DFT results

1. amorphous InGaZnO4 (cooled at 270 K/ps), O atom (bonded to 2 In and 1 Zn; 3.16 Å from the defect) at an O vacancy holding one H (charge -1; as H on metal; the missing O was bonded to 2 In and 2 Ga; nearest metals Ga at 1.8 Å, Ga at 2.3 Å, In at 2.5 Å, Zn at 3.4 Å and In at 3.5 Å): r2SCAN (remark: such values missed their lab check; a learned potential made the glass; the structure isn't a minimum in HSE06; it may ionize in a larger cell; metals trap two of the electrons, and in HSE06 such forms are almost never as stable as charge +1; includes a lasting rearrangement of the glass) oxygen-17 quadrupolar coupling C_Q 5.15 MHz, asymmetry parameter of the nuclear quadrupole interaction 0.28